Computed values

[HSE06, on r2SCAN+rVV10's cells] antifluorite K2Se: HSE06 bandgap pressure coefficient dE_g/dP = 135.2 meV per GPa
[PBE] Sc3Ti2GeSi4 (Cmcm): mass per unit volume = 4.05 g cm⁻³, E_hull (compound itself excluded from the hull) = 28 meV per atom, atomisation energy per atom = 5.27 eV per atom, DOS at EF = 0.50 per eV per atom